With r2SCAN, we obtain for Mn3Fe2RuAs3 (Amm2) (remark: doubtful: it includes the strain energy of another functional's geometry) a mixing enthalpy with respect to P-62m MnFeAs and P-62m MnRuAs of 2.824 meV/atom.